Simulation summary

[r2SCAN+rVV10] Pb (001) coating on LiNbO₃ (11−20) (lithium niobate type): interfacial distance = 2.65 angstrom
[r2SCAN] ZrAs–SiGe (110) interface: interfacial energy per unit area (γ_int) = 1.16 J/m^2
[HSE06] Sn in place of Ge or Si at the interface of NiSi0.5Ge0.5(10-1) on Si0.5Ge0.5(111), 1.88×10¹⁴ per cm² (remark: an idealized interface; the same calculation in r2SCAN failed its lab check): substitutional impurity energy on the silicon site in the bulk region of Si₀.₅Ge₀.₅, referenced to the principal interface site = 0.51 eV, site energy for Ge-site substitution in the third atomic plane of Si₀.₅Ge₀.₅ (referenced to the main interfacial site) = 0.39 eV, energy of the Si-site substitutional defect in the first atomic layer on the NiSi₀.₅Ge₀.₅ side, relative to the primary interface site = 0.00 eV, substitutional impurity energy on the germanium site in the bulk region of NiSi₀.₅Ge₀.₅, referenced to the principal interface site = 0.47 eV
[r2SCAN+rVV10 with HSE06 band edges] cubic BN (110) with a tetragonal AlInAs₂ (100) [zincblende (110)] overlayer: valence band offset (film relative to the substrate) = 2.73 eV, conduction band offset (film relative to the substrate) = -1.66 eV
[HSE06] C49-TiSi₂(021)/Si(110) interface with Se substituted for Si, 1.19×10¹⁴/cm² (remark: another sort of site lies lower; an idealized interface; the same calculation in r2SCAN failed its lab check): Schottky barrier height change for electrons relative to the clean interface = -0.28 eV
[r2SCAN+rVV10] P4/mmm NbIr(101) on P-6m2 MoP(0001): work of separation W_sep = 5.24 J/m^2, d_min (film–substrate) = 2.58 angstrom, work function of the film minus that of the substrate = 0.25 eV
[r2SCAN+rVV10] P63/mmc Nb4AlC3(0001) on Im-3 IrP3(110): d_min (film–substrate) = 2.40 angstrom, interface dipole barrier = -0.21 eV
[dielectric-dependent PBE0] amorphous B₀.₅Ga₀.₅O₁.₂₉N₀.₁₄/InGaP₂ insulator-semiconductor interface (remark: a learned potential made the glass; this method failed its lab check): computed insulator band gap = 6.318 eV
[r2SCAN+rVV10 with HSE06 band edges] cubic NbO (110)/tetragonal ZnSnAs₂ (110) Schottky contact (remark: this method failed a lab check: a barrier's change between two metals on one substrate): n-type Schottky barrier = 0.11 eV, p-type Schottky barrier = 0.53 eV
[r2SCAN with hybrid band edges] amorphous Hf₀.₇Ge₀.₃O₁.₄₅N₀.₃₆/4H-SiC insulator-semiconductor interface (remark: a learned potential made the glass): valence-edge offset (barrier for holes from the semiconductor into the insulator) = 1.341 eV
[r2SCAN+rVV10 with HSE06 band edges] Na (110) coating on YF₃ (010) (β-YF3 type): n-type Schottky barrier = 2.16 eV
[r2SCAN+rVV10] antifluorite Na₂Te (110)/wurtzite-derived Zn₂PN₃ (100): work of separation W_sep = 0.52 J/m^2, d_min (film–substrate) = 2.50 angstrom, interface dipole barrier = -0.46 eV